Simulation summary

Q: What does RPBE on rescaled rev-vdW-DF2 geometries give for B-substituted CoAl(110) (one Al replaced in the terminating Al/Co plane) (remark: the same calculation in rev-vdW-DF2 missed its lab check on pure metals)?
A: The reaction energy of B-for-Al substitution by BH3 gas, with 3/2 H2(g) and solid Al as by-products is 0.85 eV and the solute segregation energy (zero at the corresponding site 4.1 Å deep, negative where this site is more stable) is -0.24 eV.

Q: What does BEEF-vdW on rescaled rev-vdW-DF2 geometries give for substitutional Ni at a top-layer Si site of the Si-terminated NbSi2(10-12) surface (off-site relaxation of Ni) (remark: the same calculation in rev-vdW-DF2 missed its lab check on pure metals)?
A: The substitution energy relative to bulk Si and ferromagnetic bulk Ni is 1.18 eV and the solute segregation energy (zero at the corresponding site 4.1 Å deep, negative where this site is more stable) is -0.13 eV.

Q: What does RPBE on rescaled rev-vdW-DF2 geometries give for substitutional Cu on one Si site 4.5 Å below the Si-terminated CoSi2(111) surface (remark: the same calculation in rev-vdW-DF2 missed its lab check on pure metals; the thin clean slab is slightly more stable with its upper planes slid)?
A: The Cu-for-Si substitution energy vs. solid copper and silicon is 1.21 eV and the solute segregation energy (zero at the corresponding site 6.1 Å deep, negative where this site is more stable) is 0.00 eV.

Q: What does r2SCAN meta-GGA give for substitutional Al on the Ni site in amorphous Ni50Zr50 (site average) (remark: not checked against measurements; a learned potential made the glass; only 2 sites gave a value)?
A: The substitution energy relative to bulk Al and bulk Ni is 0.42 eV.

Q: What does r²SCAN+rVV10 on rescaled rev-vdW-DF2 geometries give for Cl in place of one Mo atom 0.7 Å below the Mo(111) surface (Cl relaxes off the site) (remark: the same calculation in rev-vdW-DF2 missed its lab check on pure metals)?
A: The E_f(Cl_Mo) vs. HCl(g) − 0.5 H2(g) and solid Mo is -0.98 eV and the solute segregation energy (zero at the corresponding site 5.2 Å deep, negative where this site is more stable) is -5.36 eV.

Task: estimate the BEEF-vdW on rescaled rev-vdW-DF2 geometries result for a single fluorine solute atom on a substitutional site 1.9 Å below the (100) surface of palladium (remark: the same calculation in rev-vdW-DF2 missed its lab check on pure metals; metastable, as the impurity lies over 1 eV lower away from the site).
Answer: E_f(F_Pd) vs. HF(g) − 0.5 H2(g) and solid Pd 2.53 eV and solute segregation energy (zero at the corresponding site 3.9 Å deep, negative where this site is more stable) 0.07 eV

Q: What does BEEF-vdW on rescaled rev-vdW-DF2 geometries give for In_Al in RhAl(110) (Al/Rh-terminated, site depth 2.2 Å) (remark: the same calculation in rev-vdW-DF2 missed its lab check on pure metals)?
A: The reaction energy of In-for-Al substitution by InH3 gas, with 3/2 H2(g) and solid Al as by-products is -0.04 eV and the solute segregation energy (zero at the corresponding site 4.3 Å deep, negative where this site is more stable) is -0.02 eV.

Q: What does r²SCAN+rVV10 on rescaled rev-vdW-DF2 geometries give for a substitutional Mn atom in the top layer of Cu(111) (remark: the same calculation in rev-vdW-DF2 missed its lab check on pure metals)?
A: The substitutional defect formation energy E_f (μ_Mn from the isolated atom, μ_Cu from the elemental solid) is -3.49 eV and the solute segregation energy (zero at the corresponding site 4.1 Å deep, negative where this site is more stable) is -0.13 eV.

Task: estimate the rev-vdW-DF2 result for Hf_Al in NiAl(110) (Al/Ni-terminated, site depth 4.2 Å) (remark: this method missed its lab check on pure metals).
Answer: Hf-for-Al substitution energy vs. solid hafnium and aluminum 0.73 eV

Q: What does RPBE on rescaled rev-vdW-DF2 geometries give for Hf in place of one Pt atom 2.3 Å below the Pt(111) surface (remark: the same calculation in rev-vdW-DF2 missed its lab check on pure metals)?
A: The Hf-for-Pt substitution energy vs. solid hafnium and platinum is -4.92 eV and the solute segregation energy (zero at the corresponding site 4.6 Å deep, negative where this site is more stable) is -0.42 eV.

Q: What does rev-vdW-DF2 give for F in place of one Si atom 0.4 Å below the Sc-terminated ScSi(010) surface (axes c < a < b, F relaxes off the site) (remark: this method missed its lab check on pure metals; run without spin, though it may be magnetic)?
A: The E_f(F_Si) vs. HF(g) − 0.5 H2(g) and solid Si is -0.82 eV and the solute segregation energy (zero at the corresponding site 5.4 Å deep, negative where this site is more stable) is -1.14 eV.

Q: What does RPBE on rescaled rev-vdW-DF2 geometries give for a single antimony solute atom on a substitutional site 4.2 Å below the (0001) surface of ruthenium (remark: the same calculation in rev-vdW-DF2 missed its lab check on pure metals)?
A: The reaction energy of Sb-for-Ru substitution by SbH3 gas, with 3/2 H2(g) and solid Ru as by-products is -0.04 eV.

Task: estimate the r²SCAN+rVV10 on rescaled rev-vdW-DF2 geometries result for F_Al in the topmost plane of θ-CuAl2(001) (Al termination) (off-site relaxation of F) (remark: the same calculation in rev-vdW-DF2 missed its lab check on pure metals; metastable, as the impurity lies lower away from the site).
Answer: E_f(F_Al) vs. HF(g) − 0.5 H2(g) and solid Al -1.49 eV and solute segregation energy (zero at the corresponding site 4.7 Å deep, negative where this site is more stable) -1.71 eV

Task: estimate the RPBE on rescaled rev-vdW-DF2 geometries result for substitutional Ge on one Si site 4.5 Å below the Si-terminated IrSi(011) surface (b < a < c setting) (remark: the same calculation in rev-vdW-DF2 missed its lab check on pure metals).
Answer: Ge-for-Si substitution energy vs. solid germanium and silicon 0.85 eV

Q: What does RPBE on rescaled rev-vdW-DF2 geometries give for a substitutional N atom in the top layer of Ti(0001) (off-site relaxation of N) (remark: the same calculation in rev-vdW-DF2 missed its lab check on pure metals; magnetic, but relaxed without spin)?
A: The reaction energy of N-for-Ti substitution by NH3 gas, with 3/2 H2(g) and solid Ti as by-products is -1.28 eV and the solute segregation energy (zero at the corresponding site 4.5 Å deep, negative where this site is more stable) is -1.22 eV.

Q: What does r²SCAN+rVV10 on rescaled rev-vdW-DF2 geometries give for Cu in place of one Rh atom 0.7 Å below the stepped Rh(211) surface (remark: the same calculation in rev-vdW-DF2 missed its lab check on pure metals; the slab may have a lower magnetic state)?
A: The Cu-for-Rh substitution energy vs. solid copper and rhodium is -0.07 eV and the solute segregation energy (zero at the corresponding site 4.5 Å deep, negative where this site is more stable) is -0.47 eV.

Task: estimate the r²SCAN+rVV10 on rescaled rev-vdW-DF2 geometries result for substitutional In at a lattice site 0.7 Å below the stepped Ir(211) surface (off-site relaxation of In) (remark: the same calculation in rev-vdW-DF2 missed its lab check on pure metals).
Answer: reaction energy of In-for-Ir substitution by InH3 gas, with 3/2 H2(g) and solid Ir as by-products -3.64 eV and solute segregation energy (zero at the corresponding site 4.6 Å deep, negative where this site is more stable) -2.19 eV

Task: estimate the BEEF-vdW on rescaled rev-vdW-DF2 geometries result for the C54-TiSi2(111) slab with one Rh atom substituted at the Ti site 4.7 Å below its Si-terminated surface (axes chosen so that a < b < c) (remark: the same calculation in rev-vdW-DF2 missed its lab check on pure metals; the clean surface is partly reconstructed).
Answer: Rh-for-Ti substitution energy vs. solid rhodium and titanium 0.74 eV

Task: estimate the BEEF-vdW on rescaled rev-vdW-DF2 geometries result for substitutional Pt on the Si site 0.6 Å below the Ni-terminated δ-Ni2Si(100) surface (b < a < c setting) (remark: the same calculation in rev-vdW-DF2 missed its lab check on pure metals; the clean slab may be magnetic).
Answer: Pt-for-Si substitution energy vs. solid platinum and silicon 1.83 eV

Task: estimate the PBEsol on r²SCAN geometries result for substitutional Ir on the Ta site in amorphous Ru37Ta37N26 (site average) (remark: not checked against measurements; a learned potential made the glass; only 2 sites gave a value).
Answer: substitution energy relative to bulk Ir and bulk Ta 1.88 eV

Task: estimate the r²SCAN+rVV10 on rescaled rev-vdW-DF2 geometries result for the B_Ru defect 2.1 Å beneath the Al/Ru-terminated (110) surface of RuAl (off-site relaxation of B) (remark: the same calculation in rev-vdW-DF2 missed its lab check on pure metals; the slab may have a lower magnetic state).
Answer: reaction energy of B-for-Ru substitution by BH3 gas, with 3/2 H2(g) and solid Ru as by-products 0.18 eV and solute segregation energy (zero at the corresponding site 4.2 Å deep, negative where this site is more stable) -1.15 eV

Q: What does r²SCAN+rVV10 on rescaled rev-vdW-DF2 geometries give for As in place of one Ta atom 4.2 Å below the Si-terminated TaSi2(10-12) surface (remark: the same calculation in rev-vdW-DF2 missed its lab check on pure metals; metastable, as a structure with a displaced host atom lies lower)?
A: The reaction energy of As-for-Ta substitution by AsH3 gas, with 3/2 H2(g) and solid Ta as by-products is 4.08 eV.

Q: What does r²SCAN+rVV10 on rescaled rev-vdW-DF2 geometries give for the Si-terminated (112) slab of tetragonal WSi2 with Br substituted at one Si site 2.5 Å below the surface (remark: the same calculation in rev-vdW-DF2 missed its lab check on pure metals; metastable, as a structure with a displaced host atom lies lower)?
A: The E_f(Br_Si) vs. HBr(g) − 0.5 H2(g) and solid Si is 4.33 eV and the solute segregation energy (zero at the corresponding site 4.4 Å deep, negative where this site is more stable) is -0.11 eV.

Task: estimate the RPBE on rescaled rev-vdW-DF2 geometries result for F-substituted Al3Sc(111) (one Al replaced in the terminating Al/Sc plane) (off-site relaxation of F) (remark: the same calculation in rev-vdW-DF2 missed its lab check on pure metals).
Answer: E_f(F_Al) vs. HF(g) − 0.5 H2(g) and solid Al -0.91 eV and solute segregation energy (zero at the corresponding site 4.9 Å deep, negative where this site is more stable) -2.10 eV